Simulation summary

the gas-phase silylation TaCl5 + SiH4 → Ta(SiH3)Cl4 + HCl by PBE0-D3(BJ)//ωB97X-D3(BJ) (remark: not checked against measurements) → activation enthalpy at 298 K (from separated reactants, singlet path) 126.4 kJ/mol